{"compound": "Au adatom on a free-standing 1T-PtSe2 monolayer containing a single top-layer Se vacancy", "system": "where it lands from below", "method": "r2SCAN+rVV10", "remark": "the spin state depends on the k-mesh", "atomic moment of gold by Hirshfeld analysis [μ_B]": 0.17, "M_tot [μ_B]": 1}
{"compound": "3C-SiC (space group F-43m) doped with 1.5×10²¹ cm⁻³ In occupying 3.12% of the C sites", "system": "periodic array of neutral dopants, at the undoped r2SCAN lattice, no spin-orbit coupling", "method": "TASK on r2SCAN geometries", "remark": "not checked against measurements", "calculated mean energy of the lowest minority-spin impurity band in the gap (above the valence band edge) [eV]": 1.70, "calculated bottom of the lowest minority-spin impurity band in the gap (above the valence band edge) [eV]": 1.55, "calculated top of the lowest minority-spin impurity band in the gap (above the valence band edge) [eV]": 2.03, "occupancy f of the lowest minority-spin impurity band (IB) in the gap [%]": 98, "share on In of the lowest minority-spin impurity band in the gap [%]": 31, "share of the lowest minority-spin intragap impurity band carried by the host atoms adjacent to the In dopant [%]": 26}
{"compound": "o-Hf0.5Zr0.5O2 (Pca2₁, polar)", "system": "(111) film at -1% biaxial strain, one quasi-random Hf16Zr16O64 cell, uniform polarization reversal through the tetragonal structure", "method": "DFT-r2SCAN", "remark": "the same calculation in r2SCAN+rVV10 missed its lab check; real films switch at far lower fields", "intrinsic E_c from the steepest slope of the path (forward) [MV/cm]": 13.3, "intrinsic coercive field from the maximum slope of the switching path, backward [MV/cm]": 13.9}
{"compound": "polar orthorhombic HfO2 (space group 29) with cation-site Gd at 6.25% and compensating O vacancies on 1.56% of the O sublattice", "system": "(111) film at +3% biaxial strain, one quasi-random Hf30Gd2O63 cell", "method": "r2SCAN+rVV10", "remark": "not checked against measurements", "one third of the trace of the static dielectric tensor at fixed strain": 27.2, "out-of-plane static dielectric constant at fixed strain": 24.9, "one third of the trace of the optical dielectric tensor": 4.66, "static dielectric constant along the long a axis at fixed strain": 20.7, "low-frequency dielectric constant along [010], clamped cell": 28.3, "ε_cc(0) at fixed strain, c being the polar axis": 32.6}
{"compound": "bare (110) face of tungsten", "system": "reaction [CH3S]* + Mo(CO)6 → [CH3S]Mo(CO)5* + CO at a full inhibitor layer of methanethiol (bound by MeSH → CH3S* + ½ H2; 8.1 per nm²), 1.48 nm² cell, gas at 10 Pa", "method": "transition-state theory on optB88-vdW//r2SCAN+rVV10", "remark": "not checked against measurements; a higher saddle may lie on the way; a product has no bond to the surface, and might desorb; from a constrained structure, not a true saddle; with estimated vibrations", "log10 of the site-normalised net rate (s⁻¹) at 150 °C, parallel reactions not considered": -32.5, "log10 of the site-normalised net rate (s⁻¹) at 250 °C, parallel reactions not considered": -26.8, "log10 of the site-normalised net rate (s⁻¹) at 350 °C, parallel reactions not considered": -22.9}
{"compound": "gas-phase dissociative ionization e⁻ + TiCl3(SMe) → TiCl2(SMe)⁺ (rearranged) + Cl + 2 e⁻", "method": "PBE0-D3(BJ)//ωB97X-D3(BJ)", "remark": "not checked against measurements", "minimum energy thermochemically required for the reaction at 0 K [eV]": 12.12}
{"compound": "otherwise bare In2O3(111) slab in the bixbyite structure carrying 3.4 adsorbed HBr per nm²", "system": "reaction HBr(g) → HBr(surface, split or whole), 1.78 nm² cell", "method": "rev-vdW-DF2//r2SCAN+rVV10", "remark": "not checked against measurements", "mean energy of reaction for building up this coverage from zero [eV]": -1.98, "incremental reaction energy, averaged from 1.7 per nm² up to this coverage [eV]": -1.44}
{"compound": "gaseous Ni(O2CH)2", "system": "name: bis(formato)nickel", "method": "PBE0-D3(BJ)//ωB97X-D3(BJ)", "remark": "not checked against measurements; a ground state's spin is unsure", "vertical ionization potential [eV]": 10.57, "first adiabatic ionization energy [eV]": 9.67, "vertical electron affinity (VEA) [eV]": 1.03, "adiabatic electron affinity EA_ad [eV]": 1.84}
{"compound": "bcc Mo Σ5 (210)[001] symmetrical tilt grain boundary containing B", "system": "1.13 solute atoms per nm²", "method": "RPBE", "remark": "the same calculation in r2SCAN missed its lab check", "segregation energy at the most favorable segregation site, referenced to the lowest-energy bulk Mo site (negative means segregation is favorable) [eV]": -3.00}
{"compound": "amorphous Al2O3 on amorphous In3GaZn2O8", "system": "In atom (bonded to 5 O at 2.06 to 2.33 Å; 2.2 Å from the defect's centre; 1.1 Å into the amorphous In3GaZn2O8 from the interface) at an O vacancy with added 2 H (charge +4; 0.3 Å into the amorphous In3GaZn2O8 from the interface) in a stack", "method": "PBEsol ΔSCF on HSE06 geometries", "remark": "atoms' shifts narrowly missed their lab check; one small model of the interface; includes a wider rearrangement of the stack; the passivant doesn't stay bonded at the defect; a lower structure may be missing", "In 3d core-level shift (CLS) referenced to the same atom in the defect-free cell [eV]": 0.42, "ΔE_B^initial(In 3d) vs. the same atom without the defect [eV]": 0.50, "core-hole screening contribution to the In 3d shift with respect to the same atom in the absence of the defect [eV]": -0.08}
{"compound": "inward diffusion of H at the Si-terminated CoSi2(111) surface", "system": "2.0 H atoms/nm², from its most stable site on the surface to that up to 2.58 Å deep", "method": "BEEF-vdW on rescaled rev-vdW-DF2 geometries", "remark": "not checked against measurements; the thin clean slab is slightly more stable with its upper planes slid", "overall energy barrier without zero-point correction [eV]": 1.29}
{"compound": "α-arsenic telluride", "space_group": "C2/m, No. 12", "system": "Mg_i", "method": "DFT-HSE06", "remark": "a further charge may be stable; a lower state may be missing; this method missed its lab check", "maximum stable charge state [e]": 2}
{"compound": "chlorine substituted for silicon at the (101) twin boundary in C54-structured TiSi2", "system": "one solute atom per 0.80 nm², with a the shortest axis and c the longest", "method": "RPBE", "remark": "not checked against measurements", "E_seg,min (from a substitutional site in bulk TiSi2, negative if bound) [eV]": 0.01}
{"compound": "sinoite (disilicon dinitride oxide)", "system": "(Va_O–B_Si) defect complex, charge 0, spin 1/2, about C1 symmetry, nucleus: O with 2 Si at 1.62 Å, 3.78 Å from the atom with the most spin", "method": "DFT-HSE06", "¹⁷O A_iso [MHz]": -5.24, "¹⁷O axial hyperfine parameter b with A∥ = a + 2b [MHz]": -0.46, "electric quadrupole interaction constant eQV_zz/h of O-17 [MHz]": -5.34, "EFG asymmetry (V_xx − V_yy)/V_zz": 0.08, "net spin within the atom's Voronoi cell [electrons]": 0.003, "s-orbital spin population in the atom's PAW sphere [electrons]": 0.001}
{"compound": "a shorted capacitor of polar (Pca21) Hf0.5Zr0.5O2 (001) between Ta-ended TaN(111) electrodes", "system": "8 cation planes thick, ordered alloy, rock-salt TaN strained to fit the film, abrupt single-domain model, polarization counted from cubic fluorite, polarized from bottom to top, with one O vacancy in the outermost layer at the top interface, one per 79 Å², neutral cell", "method": "spin-polarized r2SCAN+rVV10 on geometries relaxed without spin", "remark": "not checked against measurements; an electrode reconstructed", "ΔE_vac (ref. O2, 0 K, uncorrected) [eV]": 4.63}
{"compound": "adsorbed Si(CH3)2(OC(CH3)(CHC(CH3)(O))) on ruthenium (0001)", "method": "optB88-vdW//rev-vdW-DF2", "remark": "the same calculation in rev-vdW-DF2 missed its lab check", "formation energy ΔE_f with respect to gaseous CH4, H2O, SiH4 and H2 [eV]": 2.46}
{"compound": "wurtzite aluminum nitride", "system": "Si_i", "method": "DD-RSH-CAM", "remark": "a lower state may be missing; this method missed its lab check", "(0/2+) level relative to the valence band maximum [eV]": 4.34, "(0/2+) level's depth below the conduction band minimum [eV]": 2.05, "(-/0) level relative to the valence band maximum [eV]": 4.56, "(-/0) level's depth below the conduction band minimum [eV]": 1.84, "(2-/-) level relative to the valence band maximum [eV]": 5.29, "(2-/-) level's depth below the conduction band minimum [eV]": 1.10}
{"compound": "monoclinic hafnium oxide", "system": "As_Hf, net spin 1 μB at charge 0 and 0 μB at charge -1", "method": "DFT-HSE06", "remark": "one charge is never the lowest (negative U)", "total mass-weighted distortion ΔQ (0/-1) [amu^½ Å]": 2.26, "largest atomic displacement between the 0 and -1 charge states [Å]": 0.24}
{"compound": "CrB-type nickel monoboride", "method": "LAK", "remark": "not checked against measurements", "areal ballistic conductance for transport normal to the (111) plane [×10¹⁵ S/m²]": 0.671, "⟨G/A⟩ in the ballistic limit, averaged over all plane normals [×10¹⁵ S/m²]": 0.686}
{"compound": "aqueous [TiOCl3(H2O)2]⁻", "system": "distorted octahedral, singlet", "method": "B3LYP-D4/C-PCM with no outer waters", "shortest Ti–Cl bond length [Å]": 2.355, "longest Ti–Cl bond [Å]": 2.405, "r(Ti-oxo) [Å]": 1.637, "shortest Ti–O(water) distance [Å]": 2.228, "longest Ti–O(aqua) distance [Å]": 2.569}
{"compound": "aqueous reaction of water with the GaAs model cluster GaCl2(H2O)-AsH2 that breaks the Ga–As bond", "system": "3 further explicit waters, in pure water, hydrolysis", "method": "LC-ωPBE-D3(BJ)/SMD//B3LYP-D4", "remark": "this method missed its lab check; the change with temperature is unreliable; the metal has fewer neighbors than in many solids, so may react far more easily than its film; the metal may hold too few waters; ωB97M-V's barriers on metals are below measured ones", "log10 of the Eyring rate constant per bond (s⁻¹) in pure water at 80 °C": 4.7, "log10 of the Eyring rate constant per bond (s⁻¹) in pure water at 160 °C": 4.5}
{"compound": "Ir_3 on Si(111) terminated with 1 ML CH3, counted as one CH3 per top Si atom", "system": "lowest form found, unreacted with the surface", "method": "rev-vdW-DF2", "remark": "the same calculation in r2SCAN+rVV10 missed its lab check; rests on an intact structure that is metastable against reacting with the surface", "E_f/atom, referenced to the bulk metal [eV]": 4.27, "per-atom atomisation energy of the adsorbed cluster into gas-phase atoms, leaving the clean slab [eV]": 3.44}
{"compound": "gas-phase reaction Al(CH3O)(CH3)2 → Al(CH3O)(CH3) + CH3", "method": "a collision-limit estimate on ωB97M(2)//PBE0-D3(BJ) with Lindemann falloff", "remark": "not checked against measurements", "log₁₀ k_ub (s⁻¹), upper bound at T = 300 °C and p(N2) = 100 Pa": -14.1}
{"compound": "rutile TiO2 with 1 Ti replaced by Si in a supercell of 8 formula units", "system": "(001) film at +2% biaxial strain, space group C2, the ideal rutile cell's axes a ≤ b", "method": "r2SCAN+rVV10", "remark": "not checked against measurements", "lattice constant a [Å]": 4.630, "lattice parameter b [Å]": 4.630, "unit cell parameter c [Å]": 2.891, "volume per formula unit [Å^3]": 30.99, "maximum absolute deviation of the lattice angles α, β, γ from 90° [degrees]": 0.2}